DFT results

zincblende CdTe (space group F-43m, #216), v_Te-H_i complex, charge +1, atom: Te with 4 Cd at 2.76 to 2.87 Å, 4.7 Å from the defect | PBEsol ΔSCF on r²SCAN geometries (remark: such values missed their lab check, which had only other elements) | Te 3d core-level shift (CLS) referenced to the ideal bulk crystal 0.34 eV